We ran r2SCAN+rVV10 on RbIrH2Cl8 in P-1 and found that its absolute value of the spin moment μ_S at the Ir site (SOC included) is 0.70 μ_B.

We ran r²SCAN on Co1 Fe1 Hf2 in P4/mmm and found that its absolute value of the spin moment μ_S at the Hf site (SOC included) is 0.27 μ_B, its absolute value of the spin moment μ_S at the Fe site (SOC included) is 1.17 μ_B, its absolute value of the spin moment μ_S at the Co site (SOC included) is 1.28 μ_B and its total spin magnetic moment with spin-orbit coupling is 1.17 μB per formula unit.

When Pu2 Sb1 Te1 in P4/mmm is calculated with r2SCAN+rVV10, the absolute value of the spin moment μ_S at the Sb site (SOC included) is 0.14 μ_B and the total spin magnetic moment with spin-orbit coupling is 10.63 μB per formula unit.

We ran r2SCAN+U on La5 O12 W2 in C2/m and found that its absolute value of the spin moment μ_S at the W site (SOC included) is 0.18 μ_B and its total spin magnetic moment with spin-orbit coupling is 0.98 μB per formula unit.

We ran r²SCAN on PbCuIrO5 in C2/c and found that its absolute value of the spin moment μ_S at the Cu site (SOC included) is 0.46 μ_B and its absolute value of the spin moment μ_S at the Ir site (SOC included) is 0.29 μ_B.

We ran r2SCAN+U on Cr1 Mn3 O24 P6 Sn2 in P1 and found that its absolute value of the spin moment μ_S at the Cr site (SOC included) is 2.38 μ_B.

When Fe1 Pd2 Pt1 in P2_1/m is calculated with r²SCAN, the absolute value of the spin moment μ_S at the Fe site (SOC included) is 3.50 μ_B, the absolute value of the spin moment μ_S at the Pd site (SOC included) is 0.30 μ_B, the absolute value of the spin moment μ_S at the Pt site (SOC included) is 0.45 μ_B and the total spin magnetic moment with spin-orbit coupling is 4.43 μB per formula unit.

We ran r2SCAN+rVV10 on Cl5 F1 Pu1 in Imm2 and found that its absolute value of the spin moment μ_S at the Pu site (SOC included) is 3.24 μ_B and its total spin magnetic moment with spin-orbit coupling is 3.38 μB per formula unit.

When Cu1 Ni6 Sn1 in P-6m2 is calculated with r²SCAN, the absolute value of the spin moment μ_S at the Ni site (SOC included) is 0.48 μ_B and the total spin magnetic moment with spin-orbit coupling is 2.60 μB per formula unit.

We ran r2SCAN+rVV10 on Ce1 K1 Li2 Sb2 in P-3m1 and found that its absolute value of the spin moment μ_S at the Ce site (SOC included) is 1.04 μ_B.

We ran r²SCAN on B4 Hf1 Mn1 in P6/mmm and found that its absolute value of the spin moment μ_S at the Mn site (SOC included) is 2.87 μ_B.

When Ni1 Pt1 Ru1 U1 in Pmmm is calculated with r²SCAN, the absolute value of the spin moment μ_S at the U site (SOC included) is 0.00 μ_B, the absolute value of the spin moment μ_S at the Ni site (SOC included) is 0.00 μ_B, the absolute value of the spin moment μ_S at the Ru site (SOC included) is 0.00 μ_B and the total spin magnetic moment with spin-orbit coupling is 0.00 μB per formula unit.